According to r2SCAN, a (010) slab of ZnBeSi2N4 (No. 7) has a valence band maximum below the vacuum level of 5.72 eV. According to the study of doping limits (r²SCAN+rVV10, against HSE06's band edges), SrGaSbO (No. 186) has a lowest Fermi level attainable by p-type doping, referenced to the VBM of -0.92 eV and an n-type doping limit below the conduction band minimum of 0.08 eV. At the r2SCAN level, a (010) slab of UNi2Zn3 (No. 44) shows a workfunction of 4.02 eV. According to HSE06, MgIn10Se10S6 (No. 160) has a computed minimum direct energy gap of 0.97 eV. At the r2SCAN level, Ti9Pt2C8 (I4/mmm) shows an E_form of -0.95 eV/atom. At the r2SCAN level, K4Li3Tl2Ga3F18 (P-3m1) shows a B_0 of 51 GPa. According to HSE06, KNa11BiNb3O16 (C2) has a computed minimum direct energy gap of 3.96 eV. According to r2SCAN, NaLi2In3Rh4F24 (No. 148) has a crystal elongation from the Wulff construction of 1, a flatness of the Wulff construction of 1.74, a Wulff area ratio A_{hkl}/A_total for the dominant form of 42 %, a weighted surface energy γ̄ (Wulff shape) of 0.61 J/m^2, a 5 nm particle formation energy of -2.319 eV/atom and an ECS sphericity of 0.84. According to r2SCAN, ScCo2B2 (I4/mmm) has an E_form of -0.56 eV/atom. At the r2SCAN level, TiIr7 (No. 225) shows a B_0 of 348 GPa. According to r²SCAN+rVV10, the (121) surface of TlAlO3 (Pnma) has an E_vac − E_VBM (semilocal DFT) of 6.78 eV and an electron affinity χ from a semilocal functional of 5.52 eV. At the r2SCAN level, a (0001) slab of Sc2Co3Al (No. 194) shows a γ_surf of 1.92 J/m^2. At the r²SCAN+rVV10 level, SiOS3 (No. 144) shows a G-modulus of 5 GPa and a tensile modulus of 13 GPa. According to r²SCAN+rVV10, Ac3TaO7 (No. 63) has a B_0 of 141 GPa. According to r2SCAN, Cs2Nb3Se6 (No. 193) has a G-modulus of 26 GPa and a tensile modulus of 67 GPa. According to r2SCAN, Ta5B2C4 (No. 71) has a B_0 of 308 GPa. At the an optimally tuned hybrid (PBE-based) level, CaMg2Zr3N6 (No. 70) shows an optimally tuned short-range exact-exchange fraction of 16.4 % and a quadratic spread of the Wannier function used to tune the functional of 1.92 Å². At the r2SCAN level, Y2Zr3Ta2C6 (No. 166) shows a mean atomic volume of 14.2 Å³/atom. At the r²SCAN+rVV10 level, the H interstitial (H_i) in GeB39P40 (No. 81) shows a binding energy of a single interstitial H atom of -2.10 eV, a ΔV on adding one H atom of 7.5 Å^3 and a change in total cell magnetisation on addition of one hydrogen atom of 0.00 μB. At the r2SCAN level, ZrAuCd (Pnma) (remark: the magnetic order is undecided) shows a largest site-resolved magnetic moment of 0.43 μB, a J_s of 0.00 T, a magnitude of the spin polarization at the Fermi level of 0.00 % and an energetic preference for ferromagnetism over the lowest-lying alternative ordering of -3.3 meV per magnetic atom. At the r2SCAN level, a (010) slab of Rb2Ir2PtGe3 (No. 63) shows a workfunction of 1.50 eV. At the r2SCAN level, a neutral Ti vacancy defect (v_Ti) in TiSn4Ge3O12 (No. 148) shows a net magnetic moment of the vacancy supercell relative to the pristine supercell of 0.00 μB. At the r²SCAN+rVV10 level, Bi30MoSbSe40S8 (P1) shows a G-modulus of 15 GPa and a tensile modulus of 39 GPa. At the r2SCAN level, Li5AlHF7 (No. 198) shows a density of 2.44 g/cc, a formation energy ΔE_cp relative to the most competing phases of 31 meV atom⁻¹ and an E_coh of 4.42 eV/atom. According to HSE06, Ag2HgGeS4 (No. 7) has a computed energy gap of 1.58 eV. According to r2SCAN, Mn4Sc3HfTi8O24 (No. 146) has an E_form of -3.11 eV/atom. At the r2SCAN level, Ta2Nb3Re5 (No. 123) shows a density of 16.10 g/cc, a formation energy ΔE_cp relative to the most competing phases of 1 meV atom⁻¹, an E_coh of 7.71 eV/atom and an electronic density of states at the Fermi level N(E_F) of 0.22 per eV per atom. At the r²SCAN+U level, CaFeMoSb2(PO4)6 (P1) (remark: the magnetic order is undecided) shows a magnetic moment per atom of 0.00 μB/atom. Experimentally, YAlO3 (perovskite, Pnma) has a formation enthalpy of -1813.4 kJ/mol (298 K). At the r2SCAN level, hexagonal yttrium monoaluminate shows an E_form of -3.52 eV/atom. According to PBEsol, CuZr2N2Se2 (P2/m) has a magnetic moment per atom of 0.00 μB/atom. At the HSE06 level, Al2Te2Se (C2221) shows a computed energy gap of 2.48 eV. At the PBEsol level, La4MgNi (F-43m) shows a B_0 of 42 GPa.